Calculated properties

r²SCAN gives the C-O interstitial pair in copper (Fm-3m, No. 225) (supercell with 108 lattice sites) a d(C–O) in the lowest-energy structure found of 3.75 Å.
PBEsol ΔSCF on r2SCAN+rVV10 geometries predicts that a C atom (bonded to 2 H, C and Ru; one of 2 alike) of intact adsorbed tricarbonyl(2,3-dimethylbutadiene)ruthenium on hydroxylated monoclinic HfO2(-111), with 2.3 terminal OH and 2.3 bridging OH per nm² (coverage 0.76 per nm²) (remark: not checked against measurements) has a core-level C 1s binding-energy shift (relative to C bonded to 2 H, C and Ru in gaseous Ru(dmbd)(CO)3) of -0.09 eV.
scalar-relativistic Hartree-Fock gives a pair of neutral Ru and Pb atoms in vacuum (lowest-energy state found, with respect to the isolated atoms) (remark: not checked against measurements) a pair potential V(r) at r = 0.4 Å of 8122.7 eV, a pair potential V(r) at r = 0.45 Å of 5673.4 eV, a pair potential V(r) at r = 0.5 Å of 4082.1 eV, a pair potential V(r) at r = 0.6 Å of 2269.6 eV, a pair potential V(r) at r = 0.7 Å of 1317.4 eV and a pair potential V(r) at r = 0.8 Å of 780.0 eV.
ωB97X-D3(BJ) gives gaseous TaO2F⁺ (doublet, cation of: fluorodioxotantalum) a maximum Hirshfeld spin population ρ_s(O) of 0.84 and a Hirshfeld spin density on F of -0.01.
HSE06 on r2SCAN geometries gives an In atom (bonded to 6 O; 3.95 Å from the defect) at interstitial H (charge -1; as H on metal; nearest metals In at 1.9 Å, In at 1.9 Å, In at 2.8 Å, In at 3.0 Å and In at 3.3 Å) in amorphous indium-gallium oxide (2:1 In:Ga) (remark: such values missed their lab check, which had only other elements; a learned potential made the glass; usually not the lowest form at this charge; includes a lasting rearrangement of the glass) a ¹¹⁵In NMR quadrupolar coupling parameter C_Q of 217 MHz.
DFT-LDA predicts that an antiparallel bilayer of PtS2 midway between AbC AcB and AbC BaC stacking (at -2% biaxial strain, sites lettered from the bottom, anions in capitals) (remark: not checked against measurements) has an energy measured from that of the AbC AcB stacking sequence of 27.30 meV per unit cell and an interlayer distance between facing atomic planes of 2.859 Å.
HSE06 on r2SCAN geometries predicts that an O atom (bonded to 4 In at 2.12 to 2.32 Å) in In2O3 in the amorphous phase (melt-quench model no. 2, without defects) (remark: such values missed their lab check; a learned potential made the glass) has a C_Q (e²qQ/h) of ¹⁷O of -1.61 MHz.
PW6B95-D3(BJ)//ωB97X-D3(BJ) gives the exchange reaction Ga(CH3)3(g) + SiH(CH3)3(g) → GaH(CH3)2(g) + Si(CH3)4(g) (remark: not checked against measurements) an activation enthalpy ΔH‡ at 298 K for the singlet pathway from isolated reactants of 111.4 kJ mol⁻¹.
a collision-limit estimate on r2SCAN-D4//PBE0-D3(BJ) with Lindemann falloff gives the gas-phase reaction Al(CH3)Br2 → AlBr2 + CH3 (remark: not checked against measurements) a log10 of the upper-bound rate coefficient in s⁻¹ (300 °C, 100 Pa N2 buffer gas) of -11.4.
r2SCAN ΔSCF predicts that an O atom (of a hydroxyl; neighbours Zn at 2.19 Å (which has 4 O), In at 2.20 Å (5 O), In at 2.28 Å (6 O); H at 0.971 Å; 0.97 Å from the defect) at an O vacancy holding two H (charge +2; as one H on metal and a hydroxyl; the missing O was bonded to 1 In and 2 Ga; nearest metals Ga at 1.7 Å, In at 2.2 Å, Ga at 2.5 Å, Zn at 3.0 Å and Ga at 3.5 Å) in InGaZnO4 (amorphous, low density, 5.53 g/cm³) (remark: a learned potential made the glass; without the cell's charged background, about 0.2 eV higher per unit of positive charge) has a ΔBE(O 1s) relative to the O mean in the defect-free film of 2.00 eV.
r2SCAN+rVV10 gives an MFM capacitor at V = 0 (film: Pca21 HfO2 (001), both electrodes: Rh (111)) (8 cation planes thick, fcc Rh strained to fit the film, abrupt single-domain model, polarization counted from cubic fluorite, at the interface that the polarization points toward) (remark: not checked against measurements; the electrode is strained by up to 5.8%) an interplanar distance from the film's interfacial cation layer to the nearest electrode plane of 2.45 Å, a rumpling of the electrode's first atomic plane of 0.34 Å, a QTAIM charge per unit area on the closer half of the electrode of -1.99 e/nm², a mean Bader charge on the outermost oxygen atoms of the film of -1.22 e and a maximum O–cation rumpling at the film's termination (positive for O outward) of 0.36 Å.
scalar-relativistic r2SCAN gives a pair of neutral P and Ga atoms in vacuum (lowest-energy state found, with respect to the isolated atoms) (remark: not checked against measurements) a pair potential V(r) at r = 0.5 Å of 912.6 eV, a pair potential V(r) at r = 0.6 Å of 517.1 eV, a pair potential V(r) at r = 0.7 Å of 289.9 eV, a pair potential V(r) at r = 0.8 Å of 169.0 eV, a pair potential V(r) at r = 0.9 Å of 103.4 eV and a pair potential V(r) at r = 1 Å of 65.72 eV.